Q: What does HISS give for Mg₂HgZnS₄ (P3m1) (at 1 GPa)?
A: The calculated minimum direct band gap is 2.654 eV.

Q: What does WC give for RuPtCoNi₅ (P4/mmm)?
A: The DOS within ~0.2 eV of E_F is 1.573 states/eV per atom, the near-E_F spin polarization is -13.98 % and the largest local magnetic moment (spin contribution) is 1.792 μB.

Task: estimate the DFT-PBEsol result for NaScCuAgCl₆ (R3).
Answer: mean electronic dielectric constant ε_∞ 4.051, mean long-wavelength refractive index 2.013 and linear birefringence (e-ray index minus o-ray index) -0.099

Q: What does DFT-r2SCAN give for Sr₄As₂ClBr (P2/m) (-1% biaxial strain in the (100) plane)?
A: The lowest optical-branch frequency at the BZ center (negative for an imaginary mode) is 55.78 cm^-1, the mean electronic dielectric constant ε_∞ is 5.078 and the mean long-wavelength refractive index is 2.253.